Computed values

We ran HSE06 ΔSCF on r2SCAN geometries on an In atom (with a share of the trapped electrons; neighbours O at 2.32, 2.37 and 2.51 Å; nearest metal Zn at 3.05 Å; 3.56 Å from the defect) at interstitial H (charge -1; as a hydroxyl; nearest metals Ga at 2.4 Å, In at 2.6 Å, Ga at 2.7 Å, Zn at 2.8 Å and In at 3.3 Å) in amorphous InGaZnO4 (remark: not checked against measurements; a learned potential made the glass; it may ionize in a larger cell; metals trap two of the electrons, and in HSE06 such forms are almost never as stable as charge +1; without the cell's charged background, about 0.2 eV higher per unit of positive charge) and found that its EB(In 3d) − ⟨EB(In 3d, defect-free film)⟩ is -0.40 eV.